{"formula": "rutile TiO2 with 2 Sc_Ti and 1 V_O per 8-f.u. cell", "case": "fully strained single-domain (101) epilayer on SnO2, lowest-energy configuration sampled, SG P1, axes as in ideal rutile, at 0 K and constant strain", "xc": "r2SCAN+rVV10 with PBEsol's Born charges and ε∞", "remark": "this method missed its lab check; undoped rutile TiO2 comes out much too soft", "min. principal dielectric constant (static)": 17.3, "middle eigenvalue of the static dielectric tensor": 39.8, "static relative permittivity ε_r (maximum principal value)": 96.2}
{"formula": "single Co atom on freestanding pristine monolayer 1T-TiS2", "xc": "RPBE on r2SCAN+rVV10 geometries", "remark": "the same calculation in r2SCAN+rVV10 missed its lab check", "binding energy at the global-minimum site with respect to the free atom, positive if bound [eV]": 3.72, "relative energy of the permeation transition state (reference: isolated atom) [eV]": -1.88}
{"formula": "cyclo-[C(C(CH3)2)CHCHC(CH3)CHCH] on Ru(10-11)", "xc": "optB88-vdW//rev-vdW-DF2", "remark": "the same calculation in rev-vdW-DF2 missed its lab check", "formation energy w.r.t. CH4(g) + H2(g) [eV]": 5.83}
{"formula": "amorphous In-Zn oxide (In:Zn = 5:1)", "case": "In atom (bonded to 5 O; 3.65 Å from the defect) at an O vacancy holding one H (charge +1; as H on metal; the missing O was bonded to 4 In; nearest metals In at 2.0 Å, In at 2.2 Å, In at 2.8 Å, In at 3.0 Å and In at 3.6 Å)", "xc": "r²SCAN", "remark": "not checked against measurements; a learned potential made the glass; without the cell's charged background, about 0.2 eV higher per unit of positive charge; with the core hole its sign may differ", "initial-state indium 1s core-electron binding energy minus its mean value in the film without defects [eV]": 0.30, "initial-state chemical shift of the In 1s XPS binding energy from the same atom's defect-free value [eV]": -0.07}